* trigonal Ce2ThS3 (P-3m1): r2SCAN magnetization M 0.00 μB/atom
* rhombohedral Na2Zn16Al (R3m): r2SCAN magnetization M 0.00 μB/atom
* rhombohedral BaAl2O(BO3)2 (R32): r2SCAN magnetization M 0.00 μB/atom
* SrRhBi (Pnma): r2SCAN magnetization M 0.00 μB/atom
* Sb2O(SO4)2 (P41212): HSE06 magnetization M 0.00 μB/atom
* rhombohedral Ti2Nb2C3 (R-3m): PBEsol magnetization M 0.00 μB/atom
* antiperovskite La3InN (Pm-3m): r2SCAN magnetization M 0.00 μB/atom
* Zr9Mo4O3 (P63/mmc): r2SCAN magnetization M 0.00 μB/atom
* Ti2ZnAl (P4/mmm): r2SCAN (remark: the magnetic order is undecided) magnetization M 0.49 μB/atom
* cubic Ti3Mn (Fm-3m): r2SCAN+rVV10 magnetization M 0.32 μB/atom
* orthorhombic ordered In0.5Al0.5N (Pna21): r2SCAN+rVV10 magnetization M 0.00 μB/atom
* orthorhombic K2BaCdP2 (Pmc21): r2SCAN magnetization M 0.00 μB/atom
* monoclinic ordered BeGeAs1.5P0.5 (C2): r2SCAN+rVV10 magnetization M 0.00 μB/atom
* triclinic TlBi25O39 (P1): r2SCAN+rVV10 magnetization M 0.00 μB/atom
* orthorhombic magnesium chromate(VI) (Cmcm): r2SCAN magnetization M 0.00 μB/atom
* monoclinic Hf4N3 (C2/m): r2SCAN magnetization M 0.00 μB/atom
* B20 rhodium monosilicide: PBEsol magnetization M 0.00 μB/atom
* Ag3AsS4 (Pmn21): r2SCAN+rVV10 magnetization M 0.00 μB/atom
* Hf2TlC (P63/mmc): r2SCAN magnetization M 0.00 μB/atom
* orthorhombic LuNiAl2 (Cmcm): r2SCAN magnetization M 0.00 μB/atom
* BaPd2Bi (Pnma): r2SCAN magnetization M 0.00 μB/atom
* cubic Co8N (Fm-3m): r2SCAN magnetization M 1.49 μB/atom
* tetragonal Ti6C2O (P42/mnm): r2SCAN magnetization M 0.00 μB/atom
* TlSe-type In0.5Ga0.5Se: r2SCAN+rVV10 magnetization M 0.00 μB/atom